Calculated properties

- W_Ga + H near the interface of amorphous Al2O3 on amorphous InGa3Zn2O8, distance from interface 1 into the amorphous InGa3Zn2O8: 0.6 Å: TASK (remark: one site in one model; shallow levels aren't counted; the passivant doesn't stay bonded at the defect; includes a wider rearrangement of the stack) Fermi-level-independent charge state in the band gap of amorphous InGa3Zn2O8 4 e
- an O vacancy near the interface of amorphous HfO2 on amorphous InGa3Zn2O8, 2.0 Å into the amorphous HfO2 from interface 1: TASK (remark: one site in one model; shallow levels aren't counted; includes a wider rearrangement of the stack; a lower structure may be missing) Fermi-level-independent charge state in the band gap of amorphous InGa3Zn2O8 2 e